Computed values

## Sr3Al2SnO9 (strontium aluminum tin oxide) [P-3m1]
HSE06 results
GH: 85.76 GPa
E_VRH: 219.1 GPa
elastic tensor component C11: 278.8 GPa
elastic tensor component C12: 109.3 GPa
elastic tensor component C13: 104.5 GPa
elastic tensor component C33: 282.4 GPa

## CdHg2Zn2Se5 (cadmium mercury zinc selenide) [Imm2]
PBEsol results
GH: 18.68 GPa
E_VRH: 50.46 GPa
Voigt-Reuss-Hill Poisson ratio ν_VRH: 0.351
speed of sound (longitudinal, polycrystalline): 3.497 km s⁻¹
polycrystalline transverse sound velocity: 1.676 km s⁻¹
Debye temperature from elastic constants: 189.5 K